First-principles data

Task: estimate the RPBE result for diffusion of the interstitial C along the coincidence interface of tetragonal MoSi2(110) with bcc Ta(110) (3:7 coincidence cell, rotation angle 24.7°, Ta strained by 1.4% and -3.1%) (remark: the same calculation in r2SCAN missed its lab check; an idealized interface; the defect probably lies lower away from the interface).
Answer: segregation energy relative to the same defect in bulk MoSi2 (negative = favourable) -4.53 eV

Task: estimate the hybrid DFT (HSE06) result for Ca on Ga's site next to interstitial H in beta-Ga2O3 [C2/m] (charge +1, spin 1/2, on the Ga site with 6 O at a mean 2.00 Å, about C1 symmetry, nucleus: Ga with 6 O at 1.94 to 2.07 Å, 4.39 Å from the atom with the most spin) (remark: the isotropic part lacks core polarization).
Answer: ⁶⁹Ga isotropic hyperfine coupling -9.81 MHz and ⁶⁹Ga anisotropic hyperfine parameter b (A∥ = a + 2b) 0.79 MHz

Q: What does PBEsol (partly with r2SCAN force constants) + T-matrix and Boltzmann transport give for substitutional W on the Ge site (W(Ge)) in tetragonal GeO2 (defects of charge +2 at 1×10²⁰ cm⁻³, no scattering by free electrons or holes, mean over crystal directions) (remark: the same calculation in r2SCAN missed its lab check on dopants that give free carriers; rough, as a distortion around the defect is nearly unstable)?
A: The lattice thermal conductivity at room temperature with defect scattering from the mass difference only is 35.0 W m⁻¹ K⁻¹.

Task: estimate the r2SCAN+rVV10 result for the reaction Co(CO)3(NO) → Co(CO)2(NO)* + CO (neutral ligand's displacement) on hydroxylated m-HfO2(-111) with 2.3 terminal and 2.3 bridging OH groups per nm² (1.31 nm² surface cell).
Answer: d(Co-O) of the new bond, product 1.99 angstrom

Q: What does DFT (r2SCAN) give for Ag migration by the vacancy mechanism in Mo2C [Pbcn] (on Mo's site, paired with a vacancy of Mo, axes a < c < b) (remark: not checked against measurements; activation energies built on it missed their lab check)?
A: The activation energy for migration in three dimensions is 3.02 eV and the maximum saddle-point energy of the dopant-moving jumps, with the lowest dopant–vacancy pair as zero is 1.30 eV.

Task: estimate the PBEsol on r2SCAN+rVV10 geometries result for a shorted capacitor of polar (Pca21) Hf0.5Zr0.5O2 (001) on Ti-ended TiN(111) and under RuAl(110) (8 cation planes thick, ordered alloy, rock-salt TiN and CsCl-type RuAl strained to fit the film, abrupt single-domain model, polarization counted from cubic fluorite) (remark: not checked against measurements; such voltages were far off in lab checks, mostly with the wrong sign).
Answer: built-in potential V_bi (n-type Schottky barrier at the top electrode minus that at the bottom, at D = 0) 0.92 V

Q: What does r2SCAN+rVV10 give for InMe3 adsorbed on bare InAs(110) (coverage 0.64 per nm², intact) (remark: partly dissociated, with a bond stretched by over 18%; at best metastable, as a reacted form is lower in r2SCAN+rVV10)?
A: The shortest In(adsorbate)-As(surface) bond length is 2.69 angstrom, the shortest C(adsorbate)-In(surface) bond length is 2.25 angstrom and the largest adsorption-induced change in In-C bond length is 0.489 angstrom.

Q: What does DFT (r2SCAN) give for I trapped at a vacancy of N in TiAlN2 [I41/amd] (I next to 3 Al and 3 Ti and 10 N)?
A: The smallest ħω of the three localized I modes in a rigid host lattice is 27 meV, the intermediate ħω of the three localized I modes in a rigid host lattice is 31 meV and the energy of the highest of the three local vibrational modes of I in a frozen host lattice is 34 meV.

Task: estimate the ωB97M-V/SMD//B3LYP-D4 result for the cleavage of the Al–O bond by H3PO4 in water for the AlCl2(H2O)-OAl(OH)2(H2O) cluster model of Al2O3 (microsolvated by 3 extra waters, 1 mol/L etchant, metal binds the entering ligand first) (remark: this method missed its lab check; the metal has fewer neighbors than in many solids, so may react far more easily than its film; the metal may hold too few waters; ωB97M-V's barriers on metals are below measured ones; forms with a further bridge, which can be much lower, were left out).
Answer: free energy of activation ΔG_act (25 °C, max. rise from reactants or any prior minimum) 32.8 kJ/mol and per-bond log10 TST rate (rate in s⁻¹) for 1 M etchant at T = 25 °C 7.0

Q: What does HSE06 ΔSCF on r2SCAN+rVV10 geometries give for an O atom (in OH; bonded to H, and to C of the surface; donating an H bond to O) of reacted atomic O (turned into OH (with H from the slab, on C)) on α-cristobalite SiO2(101) with 4.9 OCH3 per nm² (coverage 0.61 per nm²) (remark: its lab check passed, but had no case like this; other products may be lower)?
A: The binding energy E_b of the oxygen 1s level with respect to the vacuum level of the surface without adsorbates (calibrated to one measured line) is 537.23 eV and the O 1s chemical shift referenced to the substrate's own O 1s line is 0.43 eV.

Q: What does r2SCAN+rVV10 give for a neutral Sc atom on Ga's site in clean (11-20) surface of GaN (1.14 nm² surface cell) (remark: this method missed its lab check)?
A: The segregation energy from the fifth atomic plane to the topmost plane (negative means favourable) is -0.69 eV, the segregation energy, atomic layer 5 → atomic layer 2 (negative values favor segregation) is -0.11 eV, the segregation energy, E(atomic layer 3) − E(atomic layer 5) is -0.03 eV and the 5th-to-4th-layer segregation energy (negative if favourable) is 0.03 eV.

Q: What does HSE06 on r2SCAN+rVV10 geometries give for ZrSe2 under ZrSSe (S-Zr-Se from the bottom), AbC BaC-stacked bilayer (registry given bottom first, anions in caps, strained to a shared lattice constant a) (remark: not checked against measurements)?
A: The calculated energy band gap is 1.08 eV.

Q: What does hybrid DFT (HSE06) give for Ti on Hf's site next to a vacancy of Hf in HfSiO4 [I41/amd] (charge -1, spin 1/2, about C1 symmetry, nucleus: Ti with 7 O at 1.81 to 2.15 Å, part of the defect, 4.0 Å from the atom with the most spin) (remark: not checked against measurements; this charge is never the stable one)?
A: The quadrupole coupling constant eQV_zz/h for titanium-47 is -50.6 MHz and the η_Q is 0.24.

Q: What does RPBE//rev-vdW-DF2 give for CH3OH* dissociation to CH2OH* + H* on C6H6/Mo(110) with 1.7 C6H6 species/nm² (surface cell area 1.75 nm²) (remark: not checked against measurements)?
A: The reaction energy E_rxn, non-interacting separate adsorbates is -0.26 eV.

Task: estimate the r2SCAN with semicore states result for an O atom (bonded to 3 Ga at 1.83 to 1.91 Å) in a-GaZnO (Ga:Zn = 2:1) (pristine, quenched model 7) (remark: such values missed their lab check; a learned potential made the glass).
Answer: oxygen-17 quadrupolar coupling C_Q 5.76 MHz

Task: estimate the r2SCAN+rVV10//rev-vdW-DF2 result for the reaction Al(CH3CH(CH2)CH3)(EtCp)* → Al(EtCp)* + CH3CH(CH2)CH3* on Al-terminated RuAl(100) (remark: this method puts whole depositions too far uphill).
Answer: reaction energy E_rxn, non-interacting separate adsorbates 0.47 eV

Q: What does HISS give for a vacancy of Y in cubic Y2O3 [Ia-3] (on the Y site with 6 O neighbours at a mean 2.28 Å, net spin 1 μB at charge -2 and 0 μB at charge -3) (remark: one charge is never the lowest (negative U); the host also self-traps holes; from an extrapolated curve; such barriers missed their lab check, and real ones can be far lower)?
A: The classical hole capture barrier at charge -3 from the configuration coordinate diagram is 0.14 eV.

Task: estimate the rev-vdW-DF2 result for AlH(CH3) adsorbed on the mixed aluminum/iridium-terminated (110) face of IrAl already covered with 2.9 CH2CHCH2 species per square nanometer (surface cell area 1.02 nm²) (remark: this method missed its lab check on clean surfaces; a bond is so stretched that an adsorbate may be little more than its pieces).
Answer: formation energy relative to Al(s) and CH4(g) -1.61 eV and change in adsorption energy relative to the clean surface (positive = weaker binding) 0.21 eV

Q: What does PBE0-D3(BJ)//ωB97X-D3(BJ) give for the gas-phase dissociative ionization e⁻ + P(SMe)3 → P(SMe)2 + SMe⁺ (rearranged) + 2 e⁻ (remark: not checked against measurements)?
A: The thermodynamic energy threshold E_thr at 0 K is 10.58 eV.

Q: What does optB88-vdW//rev-vdW-DF2 give for the reaction AlH(CH3)2* → Al(CH3)2* + H* on Al-terminated γ-TiAl(110) precovered with 17.5 Al per nm² (1.37 nm² cell) (remark: this method puts whole depositions too far uphill; an adsorbed state may be short-lived)?
A: The reaction energy E_rxn, non-interacting separate adsorbates is 0.33 eV.

Q: What does transition-state theory with Eckart tunneling on PBE0-D3(BJ)//ωB97X-D3(BJ) give for the insertion reaction MoBr4 + SiF2 → Mo(SiBrF2)Br3 in the gas phase (remark: the same calculation in ωB97M-V missed its lab check on rates; in ωB97M-V at 300 °C it's limited by collisions, so only an upper bound; a lower saddle may exist; overstated, as the saddle lies below the reactants; may be far slower at low pressure)?
A: The log10 k_HPL at 100 °C (k in cm³/molecule/s) is -9.5, the log10 k_HPL at 200 °C (k in cm³/molecule/s) is -9.5, the log10 k_HPL at 300 °C (k in cm³/molecule/s) is -9.4 and the log10 k_HPL at 400 °C (k in cm³/molecule/s) is -9.4.

Q: What does DFT (PBEsol) give for Be-doped layered hexagonal ZnO (25% of cation sites, layers held flat) (on a wurtzite-phase (0001) template at +1% epitaxial strain, single quasirandom Zn36Be12O48 supercell) (remark: not checked against measurements)?
A: The relative energy (wurtzite film = 0) is 205.2 meV per formula unit.

Q: What does finite-field PBEsol give for those unreacted Si-H bonds that were held in place (14 per cell) around the step Cl* + H* → HCl(g) (with one atom from each of two neighbouring top atoms that aren't dimerised (SiH-Cl and GeH-H); each site atom also has an outer H) on otherwise H-covered Si(001)-2×1 (2.4 nm² cell) (remark: not checked against measurements; the product may have lower forms; each bond is taken as a local mode)?
A: The total infrared stretching intensity after the reaction step, polarised perpendicular to the surface is 186 km/mol.

Q: What does TASK give for V_O–H complex near the a-La2O3/a-HfO2 interface (within non-crystalline HfO2, 0.5 Å from interface no. 1) (remark: one site in one model; shallow levels aren't counted; the passivant doesn't stay bonded at the defect; includes a wider rearrangement of the stack)?
A: The equilibrium charge state for E_F = E_VBM of a-La2O3 is 3 e and the defect charge state with the Fermi level at the conduction band edge of amorphous La2O3 is -1 e.